- monoclinic GaIrAg₂ [P2/m]: r2SCAN calculated bandgap 0.0 eV
- Lu2Sc6AlN9 [R-3]: HSE06 calculated bandgap 1.1 eV
- rhombohedral Ga₄Pt₂Sc [R-3m]: PBEsol calculated bandgap 0.0 eV
- orthorhombic Mn₃CuLiTe₄ [Pna2₁]: HSE06 calculated bandgap 1.2 eV
- tetragonal MgNaPS₄ [I-4]: HSE06 calculated bandgap 4.0 eV
- orthorhombic TiCuSbS₄ [Pnma]: r2SCAN+rVV10 calculated bandgap 0.3 eV
- tetragonal Cr₂ZnRb₂Se₄ [P4₂/nnm]: HSE06 calculated bandgap 0.4 eV
- monoclinic Co₃CuO₄ [P2₁/m]: r2SCAN+U calculated bandgap 1.0 eV
- orthorhombic Ti₂SeS₂ [Fddd]: r2SCAN+rVV10 calculated bandgap 0.0 eV
- monoclinic KCs₅AsI₃ [P2₁/m]: r2SCAN calculated bandgap 0.1 eV
- monoclinic MgHfO₄H₂ [P2₁/c]: HSE06 calculated bandgap 6.4 eV
- orthorhombic In₂CoTb [Pmma]: r2SCAN (remark: 4f levels left out) calculated bandgap 0.0 eV
- CoPd5Te4 [I222]: r2SCAN calculated bandgap 0.0 eV
- Mn2Si3O8 [P2221]: HSE06 calculated bandgap 2.5 eV
- tetragonal Mn₂BaP₂ [I4/mmm]: HSE06 calculated bandgap 1.0 eV
- monoclinic TiZn₄O₅ [Pm]: r2SCAN+U calculated bandgap 0.0 eV
- MnNi2Bi [Fm-3m]: r2SCAN+rVV10 calculated bandgap 0.0 eV
- monoclinic NbNiO₄ [C2/m]: r2SCAN calculated bandgap 0.0 eV
- trigonal Y₃GdCOCl₄ [P3m1]: HSE06 calculated bandgap 0.2 eV
- tetragonal BeB₂O₄ [I4cm]: HSE06 calculated bandgap 7.2 eV
- hexagonal Bi₉MgLi₂₆ [P6₃/mcm]: r2SCAN+rVV10 calculated bandgap 0.0 eV
- hexagonal Mn₁₁Nb₂Hf₆ [P-6m2]: PBEsol calculated bandgap 0.0 eV
- orthorhombic VCaO₃F [Pnma]: r2SCAN calculated bandgap 3.1 eV
- tetragonal W₃Ge₂ [I4/mmm]: r2SCAN calculated bandgap 0.0 eV